Simulation summary

AlCl3I adspecies on the Al termination of Al3Ti(110) | rev-vdW-DF2 (remark: some starts fell apart, so it may be short-lived) | shortest Cl–Al bond length between adsorbate and surface 2.53 Å | shortest I–Al bond length between adsorbate and surface 2.94 Å | longest Al–Cl bond in the adsorbed species 2.22 Å | intramolecular Al–I bond length of the adsorbed species 2.61 Å